formula & space group & functional & volume [Å3/atom] \\
\hline
tetragonal SrPbSn2O6 & P4/mmm & GGA-PBE & 14 \\